* oxygen-vacancy–fluorine complex near the interface of an amorphous Hf0.5Zr0.5O2 film on amorphous SiO2, 1.2 angstroms inside the Hf0.5Zr0.5O2 (amorphous) from interface 1: HSE06 (remark: one site in one model; a nearby site is lower; a lower state of another sort isn't counted; a lower structure may be missing; not checked against measurements) ΔE_pass relative to F2 molecules, EF at mid-gap of a-Hf0.5Zr0.5O2 (negative = exothermic) -4.51 eV, energy change on passivation from HF, evolving 1/2 H2, with the Fermi level at midgap of amorphous Hf0.5Zr0.5O2 (exothermic < 0) -1.61 eV